First-principles data

r²SCAN predicts that a (102)-oriented surface of Li2Cu2HgZnSn2S8 (space group P-4, no. 81) (remark: may be polar) has a surface formation energy of 0.6 J m⁻².
r²SCAN gives YAgS2 (space group Pnma, no. 62) a shear modulus μ of 25 GPa and an E of 67 GPa.
r2SCAN+rVV10 gives Bi2Mg8Te5 (space group I-4m2, no. 119) a formation energy from the elements of -0.8 eV atom⁻¹.
r²SCAN predicts that a (113)-oriented surface of Nb2Fe2CoSi (space group Cmcm, no. 63) has a surface formation energy of 2.7 J m⁻².
r²SCAN gives the (331) surface of Ti4Re2O (space group Fd-3m) a surface formation energy of 2.4 J m⁻².
r2SCAN+U gives Li3VO4 (space group P-43m) a B0 of 72 GPa.
r²SCAN gives Bi2ZnO5 (space group Pbca, no. 61) a crystallographic density Dx of 8.39 g/cm³, a ΔE vs. competing phases of 33 meV per atom and an E_coh per atom of 3.73 eV atom⁻¹.
r2SCANh predicts that Sr2AgAsI2 (space group P6_3/mmc, no. 194) has a net magnetic moment μ of 0.0 Bohr magnetons per atom.